First-principles data

At the r²SCAN level, orthorhombic lithium hydrazinium fluoroberyllate (LiBeN₂H₅F₄) [Pna2₁, No. 33] shows a density of states effective mass for electrons of 1.8 m_0, a CB effective density of states at 300 K of 5.9e+19 cm^-3, a gap to the next-higher conduction band of 0.06 eV, a hole effective mass of 6.5 m_0, a hole density-of-states effective mass of 14 m_0 and an effective density of states for holes at T = 300 K of 1.2e+21 cm^-3. At the r²SCAN level, orthorhombic Ga7 La1 Pd5 [Imm2, No. 44] shows a volume-normalised absorption cross-section of a small spherical particle in water over 400–700 nm of 18 μm²/μm³ and a volume-normalised absorption cross-section of a small spherical particle in water over 700–1350 nm of 4.5 μm²/μm³. At the r²SCAN+rVV10 level, NiTe [R-3m] shows a Vzz(Ni) of 2.42 ×10²¹ V/m², an EFG asymmetry parameter η at the Ni site of 0.00, a magnitude of e²qQ/h at the Ni site of 9.46 MHz, a highest ν_NQR(Ni) of 4.73 MHz, a Vzz(Te) of -11.2 ×10²¹ V/m² and an EFG asymmetry parameter η at the Te site of 0.00. According to r²SCAN+U, cubic O7 Sc2 V2 [Fd3̄m, No. 227] has a fully spin-polarised energy range at the top of the valence band of 1.11 eV and an opposite-spin conduction band edge above the CBM of 0.94 eV. According to r²SCAN+rVV10, monoclinic Cs3 Na1 S6 U2 [C2/m, No. 12] has a modulus of the U atomic spin moment with SO coupling of 1.80 μ_B and a total spin moment M_spin with spin–orbit coupling (SOC) of 3.76 μB per formula unit. According to r²SCAN+rVV10, monoclinic C₅H₆LiN₃O₃ [P2₁/c, No. 14] has an electron effective mass m* of 10.00 m_0. According to HSE06, trigonal Ca3 Ge5 O14 Zn1 [P321, No. 150] has a calculated smallest direct band-gap energy Eg,dir of 4.61 eV and a calculated SOC-corrected band gap of 4.54 eV. At the r²SCAN+U level, monoclinic As1 Ca1 Mn2 O4 [C2, No. 5] shows a mean Bader basin volume V_Bader of Ca of 12.1 Å^3, a mean Bader basin volume V_Bader of Mn of 11.2 Å^3, a mean Bader basin volume V_Bader of As of 16.6 Å^3 and a mean Bader basin volume V_Bader of O of 14.3 Å^3. According to r²SCAN+rVV10, hexagonal Cs6 Pb1 Se4 [P6₃mc, No. 186] has a mean Bader basin volume V_Bader of Cs of 39.3 Å^3, a mean Bader basin volume V_Bader of Pb of 29.8 Å^3 and a mean Bader basin volume V_Bader of Se of 46.1 Å^3. According to r²SCAN, PtAg [Pmmn] has a volume of 16.2 Å3/atom. At the r²SCAN+rVV10 level, RbAgNpCl6 [P-31c] shows a magnetization M of 0.33 μB/atom. At the r²SCAN level, tetragonal C1 Cs1 O1 [I4/mmm, No. 139] shows a mean Bader basin volume V_Bader of Cs of 35.2 Å^3, a mean Bader basin volume V_Bader of C of 11.2 Å^3 and a mean Bader basin volume V_Bader of O of 16.8 Å^3. At the r²SCAN+rVV10 level, RbZnRuBr6 [P312] shows a volume of 31.9 Å3/atom. According to r²SCAN, Y2Mo2Ge2C [C2/m] has an interband part of Im ε(ω) at a photon energy of 3 eV of 14 and an interband part of Im ε(ω) at a photon energy of 5 eV of 10. At the r²SCAN level, tetragonal Ge2 Ho1 Mn2 [I4/mmm, No. 139] shows a shear modulus of elasticity of 50.4 GPa, an elastic modulus of 127 GPa, a lateral contraction ratio ν of 0.26, a density of 7.81 g/cc, a bulk modulus of 86.7 GPa and a universal anisotropy index A^U of 0.00. According to r²SCAN, tetragonal Ga3 Ge4 La2 Pd1 [P4̄m2, No. 115] has a per-atom electron population of the occupied Ga(4s) states of 1.1, a band center ε_4s − EF of occupied Ga states of -7.12 eV, a per-atom electron population of the occupied Ga(4p) states of 2.0, a band center ε_4p − EF of occupied Ga states of -4.54 eV, a per-atom electron population of the occupied Ge(4s) states of 1.3 and a band center ε_4s − EF of occupied Ge states of -8.75 eV. According to r²SCAN, orthorhombic La1 Pd1 Pt2 Sn3 Y2 [Amm2, No. 38] has a spectral reflectance R(λ) at 450 nm of 48 %, a spectral reflectance R(λ) at 550 nm of 47 %, a spectral reflectance R(λ) at 633 nm of 56 % and a spectral reflectance R(λ) at 650 nm of 57 %. According to r²SCAN, orthorhombic Co1 Pd3 Y4 [Pmm2, No. 25] has an electronic density of states at the Fermi level N(EF) of 0.65 per eV per atom. At the r²SCAN level, rhombohedral Ag1 Ru3 Sc4 [R3̄m, No. 166] shows a volume of 17.0 Å3/atom. According to r²SCAN, LaInF6 [Fm-3m] has a VB1–VB2 splitting of 0.00 eV. At the r²SCAN level, rhombohedral Ga2 La1 Ni4 Zn1 [R3̄m, No. 166] shows a Ni–Zn nearest-neighbor distance of 2.34 Å, a Ni–Ga nearest-neighbor distance of 2.40 Å and a La–Ni nearest-neighbor distance of 3.01 Å. At the r²SCAN level, monoclinic K3 O6 Pu1 Rb2 [C2/m, No. 12] shows a modulus of the Pu atomic spin moment with SO coupling of 1.11 μ_B and a total spin moment M_spin with spin–orbit coupling (SOC) of 0.97 μB per formula unit. According to r²SCAN+rVV10, monoclinic Cl6 Li1 Os1 [C2/m, No. 12] has an Os–Cl nearest-neighbor distance of 2.29 Å and a Li–Cl nearest-neighbor distance of 2.45 Å. According to r²SCAN + spin-orbit coupling, YMoN3 [P21/m] has a valence-band spin splitting of 0.00 meV, a valence-band linear Rashba/Dresselhaus spin-splitting coefficient of 0.00 eV Å, a magnitude of the conduction-band spin splitting of 0.00 meV and a SOC-induced spin-splitting parameter α (conduction band) of 0.00 eV Å. At the r²SCAN+rVV10 level, PaOTe [P4/nmm] shows a magnetization M of 0.33 μB/atom. According to r²SCAN+rVV10, monoclinic Ac2 Ce1 Cs2 S6 [C2/m, No. 12] has a mean Bader basin volume V_Bader of Cs of 39.4 Å^3, a mean Bader basin volume V_Bader of Ce of 18.8 Å^3, a mean Bader basin volume V_Bader of Ac of 25.4 Å^3 and a mean Bader basin volume V_Bader of S of 36.5 Å^3. At the r²SCAN level, triclinic Au1 O5 Pu1 [P1̄, No. 2] shows an electron effective mass m* of 1.10 m_0. According to r²SCAN+U, monoclinic Cu1 In1 O5 V1 [P2₁/c, No. 14] has a V–O nearest-neighbor distance of 1.65 Å, a Cu–O nearest-neighbor distance of 1.93 Å and an In–O nearest-neighbor distance of 2.12 Å. According to r²SCAN, Fe7Ir [I4/mmm] has a wavelength of the dip in R(λ) of 430 nm and a dip reflectivity R_dip of 49 %. According to r²SCAN, Ni7Ga3 [C2/m] has a mean Bader basin volume V_Bader of Ni of 11.3 Å^3 and a mean Bader basin volume V_Bader of Ga of 11.2 Å^3. According to r²SCAN, monoclinic Al4 Au2 Pd3 [C2/m, No. 12] has an unscreened Drude plasma frequency ħω_p of 6.80 eV, a minimum unscreened plasma energy over polarizations of 5.91 eV, a lowest plasmon energy of 17.72 eV, a plasmonic FOM (−Re ε/Im ε) at 633 nm of 0.71, a solar energy absorption of an opaque layer of 29 % and a T_lum (film thickness 10 nm) of 44 %. At the r²SCAN+U shifted to the HSE06 gap level, trigonal F9 Mn2 Tl3 Zn1 [P3̄m1, No. 164] shows a direct absorption edge (α = 1 μm⁻¹) of 5.00 eV, a calculated absorption onset energy minus bandgap of 0.46 eV, a direct absorption edge (α = 10 μm⁻¹) of 5.70 eV, an α_dir(589 nm) of 0.00 per μm and an ideal PCE at 0.5 μm absorber thickness (direct transitions only) of 0.0 %.